Calculations on K2Al3 intermetallic [I4/mmm, no. 139] (with the lattice vectors of K2In3) with HISS+SOC yield a calculated E_gap of 0.68 eV.

Calculations on Ir9Pt intermetallic [P-6m2, no. 187] with DFT (PBEsol) yield a ρ of 22.50 g/cm³, an avg. NN distance rNN of 2.695 angstrom, a unit cell dimension a of 2.721 angstrom, a c-axis length of 22.16 angstrom and an average distance from the Ir site to its 12 nearest neighbors of 2.715 angstrom.

Calculations on TaV3Co4Ge4 (tantalum vanadium cobalt germanide) [Cc, no. 9] with DFT (PBEsol) yield a near-Fermi-level density of states (DOS, window half-width ≈ 0.4 eV) of 0.820 states/eV per atom and an E − E(Pm ordering) of 2.654 meV per atom.

Calculations on Ti4SnSiC2 [P-6m2] (+1% uniaxial strain along [11-20]) with HSE06 hybrid DFT yield a near-Fermi-level density of states (DOS, window half-width ≈ 0.2 eV) of 0.307 states/eV per atom, an elastic strain energy of 1.250 meV per atom and an applied uniaxial stress (σ > 0 for tension) of 2.939 GPa.